DFT results

Rh2W (010) surface [Pnma, No. 62], thickness t = 6.5 Å by WC -> D(E) averaged from about 0.2 eV below to about 0.2 eV above EF 1.050 states/eV per atom
Ti3Te [Pm-3m] by PBEsol -> D(E) averaged from about 0.2 eV below to about 0.2 eV above EF 1.317 states/eV per atom